Simulation summary

When MgCdSi₂As₄ (space group Fmm2, no. 42) is calculated with DFT (r2SCAN), the energy per atom referenced to the I-4 atomic arrangement is 91.56 meV atom⁻¹.

When LiCuAlGaSe₄ (space group Aem2, no. 39) is calculated with r2SCANh (remark: doubtful: it includes the strain energy of another functional's geometry), the energy per atom referenced to the I-4 atomic arrangement is -0.063 meV atom⁻¹.

We ran LAK on BeZnGe₂N₄ (space group I-42m, no. 121) (remark: doubtful: it includes the strain energy of another functional's geometry) and found that its energy per atom referenced to the I-4 atomic arrangement is -5.490 meV atom⁻¹.

We ran DFT (r2SCAN) on Ag₂GaBSe₄ (space group I-42m, no. 121) (remark: doubtful: it includes the strain energy of another functional's geometry) and found that its energy per atom referenced to the I-4 atomic arrangement is 67.03 meV atom⁻¹.

We ran hybrid DFT (HSE06) on Cu₂InBSe₄ (space group Aem2, no. 39) (remark: doubtful: it includes the strain energy of another functional's geometry) and found that its energy per atom referenced to the I-4 atomic arrangement is 36.92 meV atom⁻¹.

When AgLiIn₂Te₄ (space group Aem2, no. 39) is calculated with revM06 (remark: doubtful: it includes the strain energy of another functional's geometry), the energy per atom referenced to the I-4 atomic arrangement is 37.94 meV atom⁻¹.

When MgCdGe₂As₄ (space group C2, no. 5) (C2 ordered phase) is calculated with optB88-vdW (remark: doubtful: it includes the strain energy of another functional's geometry), the energy per atom referenced to the I-4 atomic arrangement is 0.167 meV atom⁻¹.

We ran DFT-PBEsol on Be₂GeSiAs₄ (space group Fmm2, no. 42) and found that its energy per atom referenced to the I-4 atomic arrangement is 3.214 meV atom⁻¹.

We ran HSEsol on Cd₂SnGeP₄ (space group Aem2, no. 39) (remark: doubtful: it includes the strain energy of another functional's geometry) and found that its energy per atom referenced to the I-4 atomic arrangement is 32.71 meV atom⁻¹.

We ran DFT (r2SCAN) on Li₂InBS₄ (space group Aem2, no. 39) and found that its energy per atom referenced to the I-4 atomic arrangement is 34.66 meV atom⁻¹.

When stannite Cu₂ZnGeS₄ (space group I-42m, no. 121) is calculated with RPA@r2SCAN (remark: doubtful: it includes the strain energy of another functional's geometry), the energy per atom referenced to the I-4 atomic arrangement is 3.477 meV atom⁻¹.

When BiGa2AlN4 (space group Aem2) is calculated with revPBE0 (remark: doubtful: it includes the strain energy of another functional's geometry), the energy per atom referenced to the I-4 atomic arrangement is 2.168 meV atom⁻¹.

We ran MACE-MPA-0 (machine-learned potential) on MgAl₂Se₄ (space group I-42m, no. 121) and found that its energy per atom referenced to the I-4 atomic arrangement is 16.71 meV atom⁻¹.

When AgCuHgGeTe₄ (space group P1, no. 1) is calculated with DFT (r2SCAN) (remark: doubtful: it includes the strain energy of another functional's geometry), the energy per atom referenced to the I-4 atomic arrangement is 32.95 meV atom⁻¹.

When Li₂TlGaSe₄ (space group Fmm2, no. 42) is calculated with DFT (r2SCAN) (remark: doubtful: it includes the strain energy of another functional's geometry), the energy per atom referenced to the I-4 atomic arrangement is 8.255 meV atom⁻¹.

When Li₂ZnGeS₄ (space group Fmm2, no. 42) is calculated with SevenNet-l3i5+D3(BJ) (machine-learned potential), the energy per atom referenced to the I-4 atomic arrangement is 12.86 meV atom⁻¹.

We ran hybrid DFT (HSE06) on ScAg₂GaS₄ (space group C2, no. 5) (C2 ordered phase) (remark: doubtful: it includes the strain energy of another functional's geometry) and found that its energy per atom referenced to the I-4 atomic arrangement is 3.494 meV atom⁻¹.

We ran TM on BeCu₂GeS₄ (space group Fmm2, no. 42) (remark: doubtful: it includes the strain energy of another functional's geometry) and found that its energy per atom referenced to the I-4 atomic arrangement is 29.19 meV atom⁻¹.

When BeZnSnGeP₄ (space group Ama2, no. 40) is calculated with DFT-PBEsol (remark: doubtful: it relaxed to a cell whose proportions differ from the given one's by over 8%), the energy per atom referenced to the I-4 atomic arrangement is 26.34 meV atom⁻¹.

We ran DFT-PBEsol on MgAg2SnTe4 (space group Fmm2) and found that its energy per atom referenced to the I-4 atomic arrangement is 5.158 meV atom⁻¹.

We ran DFT (LDA) on CuHg2GaSe4 (space group Aem2) (remark: doubtful: it includes the strain energy of another functional's geometry) and found that its energy per atom referenced to the I-4 atomic arrangement is 8.104 meV atom⁻¹.

When MgBeSnPbP₄ (space group Ama2, no. 40) is calculated with DFT (r2SCAN), the energy per atom referenced to the I-4 atomic arrangement is 28.82 meV atom⁻¹.

When Ag₂MnGaSe₄ (space group Fmm2, no. 42) is calculated with SevenNet-0 (machine-learned potential), the energy per atom referenced to the I-4 atomic arrangement is 9.055 meV atom⁻¹.

We ran DFT (r2SCAN) on CuGaSiSe₄ (space group Ama2, no. 40) and found that its energy per atom referenced to the I-4 atomic arrangement is 50.27 meV atom⁻¹.

When SnGeSi6 (space group C2) (C2 order) is calculated with PET-OMat-S (machine-learned potential), the energy per atom referenced to the I-4 atomic arrangement is -0.847 meV atom⁻¹.

When Zn₂SnGeP₄ (space group C2, no. 5) (C2 ordered phase) is calculated with hybrid DFT (HSE06), the energy per atom referenced to the I-4 atomic arrangement is 4.006 meV atom⁻¹.

We ran DFT (LDA) on Hg₂MgZnSe₄ (space group Fmm2, no. 42) (remark: doubtful: it includes the strain energy of another functional's geometry) and found that its energy per atom referenced to the I-4 atomic arrangement is 2.514 meV atom⁻¹.

When MgBeSnPbAs₄ (space group C2, no. 5) (C2 ordered phase) is calculated with hybrid DFT (HSE06) (remark: doubtful: it includes the strain energy of another functional's geometry), the energy per atom referenced to the I-4 atomic arrangement is -6.012 meV atom⁻¹.

We ran DFT-PBEsol on NaAgIn₂Se₄ (space group Ama2, no. 40) and found that its energy per atom referenced to the I-4 atomic arrangement is 64.15 meV atom⁻¹.

When LiAgIn₂Se₄ (space group Aem2, no. 39) is calculated with hybrid DFT (HSE06) (remark: doubtful: it includes the strain energy of another functional's geometry), the energy per atom referenced to the I-4 atomic arrangement is 43.19 meV atom⁻¹.

When CuAgGa₂Se₄ (space group P1, no. 1) is calculated with hybrid DFT (HSE06) (remark: doubtful: it includes the strain energy of another functional's geometry), the energy per atom referenced to the I-4 atomic arrangement is 62.56 meV atom⁻¹.

When CuAgAl₂Te₄ (space group P1, no. 1) is calculated with DFT-PBEsol, the energy per atom referenced to the I-4 atomic arrangement is 45.83 meV atom⁻¹.